NbTaMo2 in Fm-3m
functional: PBEsol
bulk modulus: 241 GPa

Sn₂AgPd in P3̄m1
functional: r2SCAN
bulk modulus: 85 GPa

α-Li₂O
functional: PBEsol
bulk modulus: 85 GPa
lab value: bulk modulus = 90 GPa (anti-fluorite)

β-CsCl
functional: PBEsol
bulk modulus: 15 GPa
lab value: CsCl (phase not stated): bulk modulus = 18.2 GPa (adiabatic)

PdRuSi₂ in P4/mmm
functional: r2SCAN+SOC
bulk modulus: 210 GPa

GaBP2 in P3m1, +3% biaxial strain in the (0001) plane
functional: PBEsol
bulk modulus: 91 GPa

antifluorite Li2S in Fm-3m
functional: PBE
bulk modulus: 41 GPa
lab value: bulk modulus = 52 GPa

cubic NiP2 in Pa-3
functional: PET-OMAD-S (machine-learned potential)
bulk modulus: 165 GPa

cubic AlAs, under uniaxial strain of +2.25% in the [111] direction
functional: PBEsol
bulk modulus: 68 GPa
lab value: unstrained AlAs (F-43m): bulk modulus = 78.1 GPa

AlCu₂Ni in P2/m
functional: PET-OMAD-S (machine-learned potential)
bulk modulus: 150 GPa

c-BN
functional: PBEsol
bulk modulus: 386 GPa
lab value: bulk modulus = 400 GPa (zinc blende, 300 K)

Lu₃LaS₄ in Pm3̄m
functional: PET-OMat-S (machine-learned potential)
bulk modulus: 97 GPa

Al₆TiTa in Cmmm
functional: PBEsol
bulk modulus: 126 GPa

ScLaO₃ in P6̄m2
functional: PET-OMAD-S (machine-learned potential)
bulk modulus: 125 GPa

HfTaC₂ in R3̄m
functional: PET-OMAD-S (machine-learned potential)
bulk modulus: 268 GPa

Be in P6₃/mmc
functional: PBEsol
bulk modulus: 124 GPa
lab value: bulk modulus = 115.7 GPa (hexagonal, single crystal, 200 K, Reuss value from single-crystal elastic constants)